gaseous GeF2(OH)⁺, singlet, cation of: difluoro(hydroxo)germanium; ωB97X-D3(BJ); Ge-F distance (center to ligand): 1.656 Å; Ge-O distance: 1.679 Å; F-Ge-F angle: 116 degrees; smallest F-Ge-O angle: 119 degrees; largest F-Ge-O angle: 125 degrees